Computed values

Co at the (10-13)[1-210] symmetric tilt grain boundary in hcp Ru, substituting for Ru 1.3 Å from the boundary plane, one solute atom per 0.67 nm² by r2SCAN (remark: this method missed its lab check) -> segregation energy from a substitutional site in bulk Ru (negative if bound) -0.36 eV